Computed values

[HSE06, on the structure from r2SCAN, of the electrons alone, at long wavelengths] CsLaW2O8 (space group P-3m1, No. 164): refractive index n (HSE06) = 1.604, Δn (HSE06) = 0.032
[HSE06, on the structure from r2SCAN, of the electrons alone, at long wavelengths] Cs2CaZnF6 (space group Fm-3m, No. 225): refractive index n (HSE06) = 1.533, Δn (HSE06) = 0.000